DFT results

C2H5N5 (space group P31) was studied in r²SCAN+rVV10, where its m_e* in the ab plane equals 32 m₀ and its m_e* along c equals 12 m₀.

RbTl2ZnCl5 (space group No. 140) was studied in r²SCAN+rVV10, where its m_e* in the ab plane equals 0.51 m₀ and its m_e* along c equals 1.5 m₀.

Within r²SCAN+rVV10, Rb2Ac2NpS6 (space group C2/m) is found to have an electron effective mass along b of 5.0 m₀ and a m_e* (2° from [100]) of 7.8 m₀.

KSrTiBr6 (space group Cc) was studied in r²SCAN+U+rVV10, where its m_e* along a equals 6.8 m₀ and its electron effective mass along b equals 20 m₀.

Within r²SCAN+rVV10, C10H9N3O2 (space group No. 2) is found to have an electron effective mass along an axis tilted 29 degrees from [110] of 2.1 m₀ and an electron effective mass along an axis tilted 8 degrees from [1−10] of 10 m₀.

Li3PaSn2Te6 (space group C2/m) was studied in r²SCAN+rVV10, where its m_e* (5° from [100]) equals 28 m₀ and its electron effective mass along b equals 29 m₀.

Within r²SCAN+rVV10, plutonium tetrabromide (PuBr4) (space group No. 15) is found to have a m_e* at 20° from c of 8.8 m₀, an electron effective mass along b of 14 m₀ and an electron effective mass along an axis tilted 10 degrees from [10−1] of 31 m₀.

Within r2SCAN meta-GGA, CaAgAs (space group P63mc) is found to have a m_e* in the ab plane of 0.046 m₀ and a m_e* along c of 0.26 m₀.

SrLaMnTiO6 (space group No. 1) was studied in r²SCAN+U, where its conduction-band effective mass along the [111] axis equals 0.54 m₀, its CB effective mass m_e* at 27° from the a* direction equals 4.2 m₀ and its effective mass of electrons (24° from the normal to the a–c plane) equals 6.8 m₀.

TlYCl4 (space group No. 15) was studied in r²SCAN+rVV10, where its electron effective mass at 3° from the normal to the ab plane equals 0.94 m₀, its electron effective mass along b equals 1.6 m₀ and its m_e* (3° from [100]) equals 2.7 m₀.

Within r2SCAN meta-GGA, strontium germanate (SrGeO3) (space group No. 2) is found to have a m_e* (2° from [100]) of 0.42 m₀, a m_e* (⊥ ac) of 0.44 m₀ and a m_e* at 2° from c of 0.46 m₀.

Within r2SCAN meta-GGA, lithium periodate (LiIO4) (space group No. 14) is found to have an electron effective mass along b of 0.66 m₀, a m_e* (20° from [100]) of 0.72 m₀ and an electron effective mass along an axis tilted 6 degrees from [101] of 0.84 m₀.

Rb2TeSe2 (space group No. 44) was studied in r²SCAN+rVV10, where its m_e* along c equals 0.14 m₀, its m_e* along a equals 0.42 m₀ and its electron effective mass along b equals 3.6 m₀.

C4H6N10 (space group No. 14) was studied in r²SCAN+rVV10, where its CB effective mass m_e* at 4° from the a* direction equals 3.5 m₀, its electron effective mass along b equals 9.1 m₀ and its m_e* at 4° from c equals 20 m₀.

Within r²SCAN+rVV10, Ba3NbAs3O (space group Pnma) is found to have a m_e* along a of 1.0 m₀, an electron effective mass along b of 1.1 m₀ and a m_e* along c of 1.4 m₀.

Within r2SCAN meta-GGA, Ho2Cu2O2SeS (space group No. 99) is found to have a m_e* in the ab plane of 0.29 m₀ and a m_e* along c of 0.49 m₀.

Within r²SCAN+rVV10, KCaRhCl6 (space group No. 163) is found to have a m_e* in the ab plane of 19 m₀ and a m_e* along c of 27 m₀.

Within r²SCAN+U+rVV10, KMn2Cl6 (space group C2/m) is found to have an electron effective mass along b of 3.4 m₀, a CB effective mass m_e* at 4° from the a* direction of 6.4 m₀ and a m_e* at 4° from c of 17 m₀.

Within r²SCAN+U+rVV10, CrTiBr6 (space group No. 15) is found to have an electron effective mass along an axis tilted 12 degrees from [101] of 3.1 m₀, an electron effective mass along b of 6.2 m₀ and an electron effective mass along an axis tilted 23 degrees from [10−1] of 14 m₀.

Ti17O24N6 (space group No. 5) was studied in r²SCAN+U, where its m_e* (2° from [100]) equals 5.8 m₀, its electron effective mass along b equals 13 m₀ and its electron effective mass at 2° from the normal to the ab plane equals 44 m₀.

Rb3Sn2Br4Cl3 (space group No. 44) was studied in r²SCAN+rVV10, where its m_e* along c equals 0.18 m₀ and its m_e* along a equals 0.62 m₀.

Within r²SCAN+rVV10, NbTcS4 (space group No. 6) is found to have an electron effective mass along b of 1.8 m₀, a m_e* (2° from [100]) of 3.7 m₀ and an electron effective mass at 2° from the normal to the ab plane of 37 m₀.

ZnMn2(PO4)2·H2O (space group P21/c) was studied in r²SCAN+U, where its m_e* at 6° from c equals 0.46 m₀, its electron effective mass along b equals 0.49 m₀ and its CB effective mass m_e* at 6° from the a* direction equals 0.52 m₀.

Within r2SCAN meta-GGA, KIn3S5 (space group C2/m) is found to have an electron effective mass along b of 0.21 m₀, a m_e* at 6° from c of 0.24 m₀ and a CB effective mass m_e* at 6° from the a* direction of 0.34 m₀.

Ca5Cu2N4 (space group No. 130) was studied in r2SCAN meta-GGA, where its m_e* in the ab plane equals 0.75 m₀ and its m_e* along c equals 3.5 m₀.

Ba2YMoO6 (space group No. 12) was studied in r²SCAN+U, where its electron effective mass along b equals 0.65 m₀ and its m_e* along a equals 0.65 m₀.

Within r2SCAN meta-GGA, GaAl7N8 (space group No. 8) is found to have a m_e* at 3° from c of 0.30 m₀, an electron effective mass along b of 0.31 m₀ and a CB effective mass m_e* at 3° from the a* direction of 0.32 m₀.

La6Ti3S14 (space group No. 143) was studied in r2SCAN meta-GGA, where its m_e* in the ab plane equals 11 m₀ and its m_e* along c equals 7.1 m₀.

Within r²SCAN+rVV10, K5AsS4F2 (space group No. 38) is found to have a m_e* along a of 0.65 m₀, an electron effective mass along b of 1.2 m₀ and a m_e* along c of 3.2 m₀.

Within r²SCAN+U, Mg2TaMoO6 (space group No. 146) is found to have a m_e* in the ab plane of 5.7 m₀ and a m_e* along c of 3.4 m₀.

K4PuO5 (space group No. 2) was studied in r2SCAN meta-GGA, where its electron effective mass at 6° from the b axis equals 18 m₀.

La3AuSiS7 (space group No. 173) was studied in r2SCAN meta-GGA, where its m_e* in the ab plane equals 1.6 m₀ and its m_e* along c equals 0.78 m₀.